Calculated properties

DFT (r2SCAN) run on K3In(IO3)6 (space group P-1) finished: formation energy from the elements = -0.8 eV per atom
DFT (r2SCAN) run on monoclinic BaMg₁₁Ag (space group C2/m) finished: formation energy from the elements = -0.1 eV per atom
DFT (r2SCAN) run on orthorhombic HfMnB₄ (space group Pbam) finished: formation energy from the elements = -0.7 eV per atom
r²SCAN+rVV10 run on Rb4SnGeSe6 (space group P1) finished: formation energy from the elements = -1.0 eV per atom
DFT (r2SCAN) run on tetragonal Sr₅MgAg₂ (space group I4/mcm) finished: formation energy from the elements = -0.2 eV per atom
DFT (r2SCAN) run on orthorhombic LaFe₂GeN (space group Cmcm) finished: formation energy from the elements = -0.7 eV per atom
DFT (r2SCAN) run on tetragonal Ti₄GaSi₇ (space group I4̄m2) finished: formation energy from the elements = -0.5 eV per atom
DFT (r2SCAN) run on orthorhombic BaCaZn₂ (space group Amm2) finished: formation energy from the elements = -0.2 eV per atom
DFT (r2SCAN) run on tetragonal Ti₈Ni₃Ag (space group P4/mmm) finished: formation energy from the elements = -0.2 eV per atom
DFT (r2SCAN) run on Gd3Ag2Al7 (space group R-3m) finished: formation energy from the elements = -0.5 eV per atom
DFT (r2SCAN) run on Au3Ge2Sb2 (space group C2/m) finished: formation energy from the elements = 0.1 eV per atom
r²SCAN+U+rVV10 run on orthorhombic Cs₂GaTiI₆ (space group Immm) finished: formation energy from the elements = -1.2 eV per atom
r²SCAN+rVV10 run on monoclinic InSb₂Se (space group P2₁/m) finished: formation energy from the elements = -0.3 eV per atom
DFT (r2SCAN) run on BaIn2GaSn (space group Imm2) finished: formation energy from the elements = -0.5 eV per atom
DFT (r2SCAN) run on monoclinic NdAlGe₂O₇ (space group P2₁/c) finished: formation energy from the elements = -2.6 eV per atom
DFT (r2SCAN) run on orthorhombic SrCaAl₂ (space group Cmcm) finished: formation energy from the elements = -0.2 eV per atom
DFT (r2SCAN) run on Mg2AgSn (space group P4/mmm) finished: formation energy from the elements = -0.1 eV per atom
DFT (r2SCAN) run on orthorhombic Sc₂C (space group Cmcm) finished: formation energy from the elements = -0.5 eV per atom
DFT (r2SCAN) run on tetragonal LiSi₂B (space group P4₂/nmc) finished: formation energy from the elements = -0.2 eV per atom
r²SCAN+U+rVV10 run on Cs2Ag2MnCl6 (space group C2/m) finished: formation energy from the elements = -1.5 eV per atom
r²SCAN+rVV10 run on monoclinic Ca₂CdSnBr₈ (space group P2/m) finished: formation energy from the elements = -1.6 eV per atom
r²SCAN+U run on triclinic CuZnP₂O₇ (space group P1̄) finished: formation energy from the elements = -2.1 eV per atom
r²SCAN+rVV10 run on Tl2CuNpCl8 (space group P2/m) finished: formation energy from the elements = -1.5 eV per atom
DFT (r2SCAN) run on monoclinic Ca₂Mg₃Au₂In (space group Cm) finished: formation energy from the elements = -0.6 eV per atom
DFT (r2SCAN) run on Rb6PuO6 (space group R-3) finished: formation energy from the elements = -1.9 eV per atom
DFT (r2SCAN) run on cubic KCaRhH₆ (space group F4̄3m) finished: formation energy from the elements = -0.5 eV per atom
DFT (r2SCAN) run on rhombohedral V₆Zn (space group R3̄) finished: formation energy from the elements = 0.0 eV per atom
DFT (r2SCAN) run on Mg5Pd4Al4 (space group I4/m) finished: formation energy from the elements = -0.6 eV per atom
r²SCAN+rVV10 run on monoclinic PtCOI₂ (space group C2/c) finished: formation energy from the elements = -0.4 eV per atom
DFT (r2SCAN) run on Sc2Ru2C3 (space group C2/m) finished: formation energy from the elements = -0.4 eV per atom
DFT (r2SCAN) run on tetragonal Ba₂SrAg₃O₆ (space group P4/mmm) finished: formation energy from the elements = -1.6 eV per atom
DFT (r2SCAN) run on tetragonal TaNi₂Al₃ (space group P4/mmm) finished: formation energy from the elements = -0.6 eV per atom